{"formula": "Sr2ZrNbO6", "sg": "P4/mmm", "xc": "LDA", "average DOS within approximately ±0.2 eV of the Fermi level [states/eV per atom]": 0.209}
{"formula": "Ca2TaSnO6", "sg": "P4/mmm", "xc": "GGA-PBEsol", "average DOS within approximately ±0.2 eV of the Fermi level [states/eV per atom]": 0.433}
{"formula": "Ag3CuAu2Sn2", "sg": "Pm", "xc": "PW91", "average DOS within approximately ±0.2 eV of the Fermi level [states/eV per atom]": 0.272}
{"formula": "NaTiNBr", "sg": "R3m", "case": "+3% biaxial strain in the (0001) plane", "xc": "SCAN", "remark": "doubtful", "average DOS within approximately ±0.2 eV of the Fermi level [states/eV per atom]": 0.209, "spin polarisation near the Fermi level [%]": 99.80}
{"formula": "ordered Si0.5Sn0.5", "sg": "P-3m1", "xc": "TPSS", "remark": "doubtful", "average DOS within approximately ±0.2 eV of the Fermi level [states/eV per atom]": 0.280}
{"formula": "SrAl2PbO6", "sg": "P4/mmm", "xc": "r²SCAN", "average DOS within approximately ±0.2 eV of the Fermi level [states/eV per atom]": 0.512}
{"formula": "In4NP2As", "sg": "Amm2", "case": "under an applied pressure of 8 GPa", "xc": "revTPSS", "average DOS within approximately ±0.2 eV of the Fermi level [states/eV per atom]": 0.105}
{"formula": "AgIn", "sg": "Pm-3m", "xc": "GGA-PBEsol", "average DOS within approximately ±0.2 eV of the Fermi level [states/eV per atom]": 0.385, "single-crystal elastic constant C11 [GPa]": 62.81, "single-crystal elastic constant C12 [GPa]": 75.26, "single-crystal elastic constant C44 [GPa]": 1.42}
{"formula": "GdPt4In", "sg": "F-43m", "case": "+0.75% biaxial strain parallel to (001)", "xc": "rSCAN", "average DOS within approximately ±0.2 eV of the Fermi level [states/eV per atom]": 0.517, "spin polarisation near the Fermi level [%]": 6.17, "highest spin moment of any atom [μB]": 6.785}
{"formula": "MgCu2", "sg": "I4/mmm", "case": "+3% uniaxial strain parallel to [100]", "xc": "PBE+D3(BJ)", "average DOS within approximately ±0.2 eV of the Fermi level [states/eV per atom]": 0.306, "mean Fermi velocity ⟨vF⟩ [10⁵ m/s]": 10.65, "uniaxial stress σ (positive in tension) [GPa]": -0.435}
{"formula": "HfTi2NiSi4", "sg": "Pm", "case": "+1.5% biaxial strain parallel to (100), zero out-of-plane strain", "xc": "SCAN", "average DOS within approximately ±0.2 eV of the Fermi level [states/eV per atom]": 0.538}
{"formula": "InAl5", "sg": "C2/m", "case": "+3% uniaxial strain parallel to [001]", "xc": "GGA-PBEsol", "average DOS within approximately ±0.2 eV of the Fermi level [states/eV per atom]": 0.417, "energy difference ΔE with respect to the unstrained lattice [meV per atom]": 0.691, "uniaxial stress σ (positive in tension) [GPa]": 0.847}
{"formula": "TaVN2", "sg": "P-6m2", "case": "+2% biaxial strain parallel to (0001), zero out-of-plane strain", "xc": "r2SCAN+SOC", "average DOS within approximately ±0.2 eV of the Fermi level [states/eV per atom]": 0.068}
{"formula": "CaF2-type NiSi2", "xc": "GGA-PBE", "average DOS within approximately ±0.2 eV of the Fermi level [states/eV per atom]": 0.302, "mean Fermi velocity ⟨vF⟩ [10⁵ m/s]": 6.913, "isotropic shear modulus μ (Hill approximation) [GPa]": 48.82, "Young's modulus (Voigt–Reuss–Hill average) [GPa]": 131.5, "single-crystal elastic constant C11 [GPa]": 180.8, "single-crystal elastic constant C12 [GPa]": 124.8}
{"formula": "Ta2Rh", "sg": "I4/mcm", "xc": "BLYP", "average DOS within approximately ±0.2 eV of the Fermi level [states/eV per atom]": 0.820}
{"formula": "TiVSi4", "sg": "Amm2", "xc": "vdW-DF-cx", "average DOS within approximately ±0.2 eV of the Fermi level [states/eV per atom]": 0.499}
{"formula": "Cu2CoPtAl4", "sg": "Cmmm", "case": "+2% biaxial strain parallel to (100), zero out-of-plane strain", "xc": "GGA-PBEsol", "average DOS within approximately ±0.2 eV of the Fermi level [states/eV per atom]": 0.365, "spin polarisation near the Fermi level [%]": -18.47, "highest spin moment of any atom [μB]": 0.537, "energy difference ΔE with respect to the unstrained lattice [meV per atom]": 9.789, "half-trace of the in-plane stress tensor (compression negative) [GPa]": 5.969}
{"formula": "Ta2B", "sg": "I4/mcm", "xc": "GGA-PBE", "average DOS within approximately ±0.2 eV of the Fermi level [states/eV per atom]": 0.470}
{"formula": "ordered VSn0.5Ge0.5", "sg": "Pmmm", "xc": "BLYP", "average DOS within approximately ±0.2 eV of the Fermi level [states/eV per atom]": 0.847, "mean Fermi velocity ⟨vF⟩ [10⁵ m/s]": 3.499}
{"formula": "niccolite (NiAs)", "case": "-3% biaxial strain parallel to (0001), zero out-of-plane strain", "xc": "GGA-PBEsol", "average DOS within approximately ±0.2 eV of the Fermi level [states/eV per atom]": 0.466, "energy difference ΔE with respect to the unstrained lattice [meV per atom]": 30.49, "half-trace of the in-plane stress tensor (compression negative) [GPa]": -12.49}
{"formula": "LiAuTaI6", "sg": "R3", "xc": "rev-vdW-DF2", "average DOS within approximately ±0.2 eV of the Fermi level [states/eV per atom]": 0.645}
{"formula": "TiIn3N4", "sg": "Pm-3m", "xc": "SCAN", "average DOS within approximately ±0.2 eV of the Fermi level [states/eV per atom]": 0.413}
{"formula": "CoAgCu2", "sg": "Pmm2", "case": "+1.6% uniaxial strain parallel to [001]", "xc": "GGA-PBEsol", "average DOS within approximately ±0.2 eV of the Fermi level [states/eV per atom]": 0.874, "mean Fermi velocity ⟨vF⟩ [10⁵ m/s]": 2.968, "spin polarisation near the Fermi level [%]": -62.29, "highest spin moment of any atom [μB]": 1.625, "energy difference ΔE with respect to the unstrained lattice [meV per atom]": 0.977}
{"formula": "Ni3Si5Bi", "sg": "P3m1", "xc": "r²SCAN", "average DOS within approximately ±0.2 eV of the Fermi level [states/eV per atom]": 0.225}